Computed values

| compound | symmetry | case | functional | average H–Hf bond length over 2 bonds to the defect H [Å] | average Al–O bond length over 2 bonds to the defect Al [Å] |
|---|---|---|---|---|---|
| monoclinic hafnium oxide | P2₁/c | H–Al defect pair (Hᵢ–Al_{Hf}), charge state -2, C1 symmetry | RPBE at r2SCAN's lattice | 2.080 | 1.892 |